Computed values

Calculations on CdPuO2(TeO3)2 (C2/m) with r2SCAN+rVV10 yield a layer electron affinity of 4.09 eV, a layer net moment of 2 μB per formula unit, a layer thickness between outermost nuclei of 4.70 Å, a layer spacing in the crystal of 6.10 Å and a shortest contact between layers of 2.85 Å. Calculations on PuI₂Cl (#71) with r2SCAN+rVV10 yield a layer electron affinity of 5.12 eV, a layer net moment of 5 μB per formula unit, a layer thickness between outermost nuclei of 4.33 Å, a layer spacing in the crystal of 6.59 Å and a shortest contact between layers of 4.21 Å.